Computed values

r²SCAN, for the best-conducting or the mean polarisation predicts that AgSnSb3Te3 [R3m] (wavelength: 633, thickness: 10) (remark: above a zero of ε1 at 0.19 eV that is too damped to count) has an energy of the first plasmon for the polarisation of highest conductivity or averaged over polarisations of 15.95 eV.
r²SCAN+rVV10, for the best-conducting or the mean polarisation predicts that Ba1 Bi2 Pd2 [P4/nmm, tetragonal] has an energy of the first plasmon for the polarisation of highest conductivity or averaged over polarisations of 10.68 eV.
r²SCAN, for the best-conducting or the mean polarisation predicts that Mo1 Re2 Ti1 [Fm-3m, cubic] has an energy of the first plasmon for the polarisation of highest conductivity or averaged over polarisations of 13.13 eV.
r²SCAN+rVV10, for the best-conducting or the mean polarisation predicts that BaAcTe2 [R-3m] has an energy of the first plasmon for the polarisation of highest conductivity or averaged over polarisations of 1.59 eV.
r²SCAN+rVV10, for the best-conducting or the mean polarisation predicts that Ba4 Hg3 Pt1 [Im-3m, cubic] has an energy of the first plasmon for the polarisation of highest conductivity or averaged over polarisations of 6.88 eV.
r²SCAN, for the best-conducting or the mean polarisation predicts that Mg5Pd [P4/mmm] has an energy of the first plasmon for the polarisation of highest conductivity or averaged over polarisations of 10.06 eV.
r²SCAN+rVV10, for the best-conducting or the mean polarisation predicts that ZnZrTe [P4/nmm] has an energy of the first plasmon for the polarisation of highest conductivity or averaged over polarisations of 16.99 eV.
r²SCAN+rVV10, for the best-conducting or the mean polarisation predicts that Bi1 Cs2 Se6 [R-3, rhombohedral] (remark: above a zero of ε1 at 1.12 eV that is too damped to count) has an energy of the first plasmon for the polarisation of highest conductivity or averaged over polarisations of 11.22 eV.
r²SCAN+rVV10, for the best-conducting or the mean polarisation predicts that LiCuTe2 [Pmm2] has an energy of the first plasmon for the polarisation of highest conductivity or averaged over polarisations of 16.16 eV.
r²SCAN, for the best-conducting or the mean polarisation predicts that Ba1 In6 Sb2 [P4/mmm, tetragonal] has an energy of the first plasmon for the polarisation of highest conductivity or averaged over polarisations of 11.22 eV.
r²SCAN, for the best-conducting or the mean polarisation gives Ca1 In2 [P6<sub>3</sub>/mmc, hexagonal] an energy of the first plasmon for the polarisation of highest conductivity or averaged over polarisations of 11.53 eV.
r²SCAN, for the best-conducting or the mean polarisation gives Ni4 P2 Y1 [P4<sub>2</sub>/mnm, tetragonal] (remark: above a zero of ε1 at 2.48 eV that is too damped to count) an energy of the first plasmon for the polarisation of highest conductivity or averaged over polarisations of 19.55 eV.